DFT results

compound & case & method & remark & formation energy (charge +2, Fermi level at VBM) [eV] & formation energy (charge +1, Fermi level at VBM) [eV] & formation energy (charge 0, Fermi level at VBM) [eV] \\
\hline
gamma-Sr$_2$GeSe$_4$ & $\mathrm{V_{Se}}$, Wyckoff position 8c at (0.06, 0.28, 0.14), growth conditions giving the defect its lowest formation energy & r2SCAN+rVV10 with HSE06 band edges & further charges may be stable & 0.01 & 0.71 & 1.58 \\